Task: estimate the MACE-MPA-0 (machine-learned potential) result for trigonal HgZnOS [P3m1].
Answer: lowest q = 0 optical phonon frequency ν_opt (minus sign if imaginary) 11.45 1/cm

Q: What does GGA-PBEsol give for monoclinic copper nickel oxide CuNi2O3 [C2/m] (-0.8% uniaxial deformation along [001])?
A: The net magnetic moment μ is 0.06 μB/atom.

Task: estimate the PET-OMat-S+D3(BJ) (machine-learned potential) result for TiSn3S7Se [P3m1] (-2.4% uniaxial strain along [1-100]).
Answer: strain energy per atom 4.639 meV/atom and uniaxial normal stress (compression negative) -2.808 GPa

Task: estimate the PBE+D3(BJ) result for Mo3ReS8 [P-6m2] (at 6 GPa).
Answer: density of states within about 0.4 eV of the Fermi energy 0.241 states/eV per atom

Q: What does GFN1-xTB (tight binding) give for tetragonal In6P3As2Sb [P-4m2] (under 4 GPa)?
A: The V/N is 26.6 Å3/atom.

Q: What does PBE+U give for monoclinic magnesium manganese molybdenum oxide Mg2MnMoO6 [P21/c]?
A: The lattice parameter along the a axis is 5.209 angstrom, the unit cell dimension b is 5.373 angstrom, the c-axis length is 9.381 angstrom and the β (conventional cell) is 123.6 deg.

Task: estimate the GGA-PBE result for hexagonal indium aluminum germanide InAlGe [P63/mmc] (remark: doubtful: it relaxed to a cell whose proportions differ from the given one's by over 8%).
Answer: V/N 24.3 Å3/atom

Task: estimate the vdW-DF-C09 result for orthorhombic MnHg2Pb2 intermetallic [Fmmm].
Answer: density of states within about 0.2 eV of the Fermi energy 0.578 states/eV per atom, spin polarisation in the vicinity of the Fermi level -15.08 % and max. atomic spin moment ms 2.891 Bohr magnetons